Computed values

We ran r2SCAN ΔSCF on r2SCAN+rVV10 geometries on a Si atom (bonded to 2 F, and to O and Hf of the surface) of intact adsorbed SiF2 on hydroxylated monoclinic HfO2 (-111) facet with 2.3 terminal OH and 2.3 μ-OH groups per nm² (coverage = 0.76/nm2) (remark: its lab check passed, but had no case like this) and found that its E_B(Si 2p3/2) (adsorbate-free surface E_vac = 0, calibrated to one experimental line) is 107.13 eV.
When Te on As's site next to a vacancy of Ga in CuAu-I ordered InGaAs2 in P-4m2 (an ordered alloy, in its lowest form at each charge) is calculated with HSE (remark: not checked against measurements), the E_f(strained) − E_f(unstrained) for q = -1 at E_F = E_VBM, hydrostatic ΔV/V_0 = -1.5% is -22 meV, the E_f(strained) − E_f(unstrained) for q = -1 at E_F = E_VBM, hydrostatic ΔV/V_0 = +1.5% is 0 meV, the formation energy at -2% (001) biaxial strain relative to the unstrained crystal, charge state -1, Fermi level at the valence band maximum is -65 meV, the formation energy at +2% (001) biaxial strain relative to the unstrained crystal, charge state -1, Fermi level at the valence band maximum is -75 meV, the strain-induced shift in formation energy for the lowest-energy defect orientation, uniaxial stress along tetragonal [100], -1% strain, q = -1, E_F = E_VBM is -55 meV and the strain-induced shift in formation energy for the lowest-energy defect orientation, uniaxial stress along tetragonal [100], +1% strain, q = -1, E_F = E_VBM is -46 meV.
When the reaction Ti(N(CH3)2)2Cl2* → Ti(CH3NCH2)(N(CH3)2)Cl2* + H* on Al-terminated Al3Ti(110) precovered with 17.1 Al per nm² (lateral cell area: 1.4 nm²) is calculated with RPBE//rev-vdW-DF2 (remark: it binds differently on the clean surface), the TS energy shift, covered minus clean surface, gas-referenced is 0.20 eV.
When a B adatom on Fe(100) is calculated with RPBE (remark: not checked against measurements), the E_ad, free-atom reference (negative for exothermic adsorption) is -6.492 eV.
When Bi diffusing by the vacancy mechanism in HfN in Fm-3m (at a N lattice site with a paired N vacancy, rich limits bounded by the pure elements or by spontaneously forming vacancies, no competing compounds included) is calculated with optB86b-vdW on r2SCAN geometries (remark: the same calculation in r2SCAN missed its lab check; diffusion in real samples may be far faster), the Hf-rich activation energy for diffusion via equilibrium vacancies is 2.75 eV and the N-rich activation energy for diffusion via equilibrium vacancies is 4.41 eV.
We ran PBEsol ΔSCF on r2SCAN+rVV10 geometries on an O atom (in CH4AlO; bonded to H and Al, and to La of the surface; accepting 2 H bonds from O) of the adsorbed product of the step O-AlMe2* + H2O → O-AlMe(OH)* + CH4 (earlier: AlMe3 monomer binds at O-H and loses Me as CH4) on hydroxylated hexagonal La2O3(0001) (10.0 OH/nm²) (coverage = 0.83/nm2) (remark: its lab check passed, but had no case like this; one of several forms of this termination; the surface is metastable, as it has a lower form; the substrate's O line converged slowly; the product may have lower forms; a little less sure, as it converged slowly) and found that its ΔBE(O 1s) vs. the substrate peak is 3.57 eV.
When a short-circuited Mo(110)/wurtzite Al0.67Sc0.33N(0001)/Mo(110) capacitor (8 cation planes thick, ordered alloy with zigzag chains of the rarer cation, bcc Mo strained to fit the film, single domain, with Y in place of all the outermost cations at its top interface) is calculated with r2SCAN+rVV10 (remark: not checked against measurements; an interface reacted; carriers spilled into the film in r2SCAN+rVV10, so barriers and fields reflect a pinned band edge, not the interface; such voltages were far off in lab checks, mostly with the wrong sign), the built-in voltage (Φ_Bn,top − Φ_Bn,bottom)/q at D = 0 is -0.59 V.
When an O atom (neighbours Ga at 1.84 Å (which has 4 O), Ga at 1.92 Å (4 O), In at 2.18 Å (5 O); 3.68 Å from the defect) at an O vacancy holding one H (charge +1; as H on metal; the missing O was bonded to 1 In and 2 Ga; nearest metals In at 1.6 Å, Ga at 1.9 Å, Ga at 3.2 Å, In at 3.2 Å and Ga at 3.3 Å) in amorphous In-Ga oxide (In:Ga = 2:1) is calculated with r²SCAN (remark: such values missed their lab check; a learned potential made the glass; includes a lasting rearrangement of the glass), the oxygen-17 quadrupolar coupling C_Q is 5.16 MHz and the η (EFG) is 0.40.
When the aqueous reaction H3PO4 + H4O7Si4 (SMILES O[Si]12O[SiH]3O[SiH](O[SiH](O3)O1)O2) → H7O11PSi4 (SMILES O=P(O)(O)O[Si]1(O)O[SiH]2O[SiH](O)O[SiH](O2)O1) (undissociated molecules at 1 mol/L in pure water, no explicit solvent) is calculated with ωB97M-V/SMD//B3LYP-D4 (remark: checked against only a few measurements), the reaction Gibbs energy Δ_rG at 25 °C is -49.3 kJ mol⁻¹ and the electronic reaction energy is -99.5 kJ mol⁻¹.
We ran DD-RSH-CAM on vanadium (V, which isn't a vacancy) on Ti's site in tetragonal BaTiO3 in P4mm (remark: the perfect host is probably unstable at 0 K; a charge may not be stable; this method missed its lab check) and found that its q_max (stable charge states) is 1 e and its lowest value of q among the stable charge states is -3 e.
We ran r2SCAN ΔSCF on r2SCAN+rVV10 geometries on a C atom (bonded to 3 H and C; one of 2 alike) of intact adsorbed Hf(MeCp)2Me(OMe) on amorphous SiO2 bearing 4.1 fluorine atoms per square nanometer (coverage = 0.69/nm2) (remark: not checked against measurements; one small patch, and a learned potential made the glass; the surface is metastable, as it has a lower form; partly dissociated, with a bond stretched by over 18%) and found that its core-level C 1s binding-energy shift (relative to C bonded to 3 H and C in gaseous Hf(MeCp)2Me(OMe)) is 0.23 eV, its initial-state part of the C 1s shift (relative to C bonded to 3 H and C in gaseous Hf(MeCp)2Me(OMe)) is 0.82 eV and its final-state (screening) part of the C 1s shift (relative to C bonded to 3 H and C in gaseous Hf(MeCp)2Me(OMe)) is -0.59 eV.
We ran RPBE on r2SCAN geometries on Nb on Ti's site in RuTi in Pm-3m (remark: not checked against measurements) and found that its Nb impurity formation energy, referenced to bulk Nb and bulk Ti is 0.90 eV.
When an O atom (bonded to 3 Ga; 2.89 Å from the defect) at an O vacancy holding two H (charge +2; as one H on metal and a hydroxyl; the missing O was bonded to 1 In and 2 Ga; nearest metals Ga at 1.8 Å, Ga at 1.9 Å, In at 2.3 Å, Ga at 3.1 Å and Ga at 3.3 Å) in a-InGaO (In:Ga = 1:5) is calculated with HSE06 on r2SCAN geometries (remark: such values missed their lab check; a learned potential made the glass), the oxygen-17 quadrupolar coupling C_Q is 5.81 MHz.
We ran r²SCAN on an In atom (bonded to 6 O; 3.76 Å from the defect) at an O vacancy (charge 0; the missing O was bonded to 1 In and 3 Zn; nearest metals In at 1.8 Å, Zn at 1.9 Å, Zn at 2.1 Å, Zn at 2.7 Å and Zn at 3.7 Å) in amorphous In-Ga-Zn oxide (In:Ga:Zn = 5:1:6) (remark: such values missed their lab check, which had only other elements; a learned potential made the glass) and found that its ¹¹⁵In nuclear quadrupole coupling constant (C_Q) is 195 MHz and its η (EFG) is 0.77.
We ran DD-RSH-CAM on a Zr-for-Al substitution in AlGa7As8 in F-43m (chemically ordered alloy) (remark: a further charge may be stable; this method missed its lab check) and found that its q_max (stable charge states) is 1 e and its lowest value of q among the stable charge states is 0.00 e.
When the gas-phase dissociative electron attachment e⁻ + Ni(CO)2(CNMe) → Ni(CO)2⁻ + CNMe (CNMe: methyl isocyanide) is calculated with CCSD(T)//ωB97X-D3(BJ) (remark: not checked against measurements; some of this molecule's thresholds have a large triples correction; spin-contaminated), the 0 K thermochemical limit for the reaction is 1.29 eV.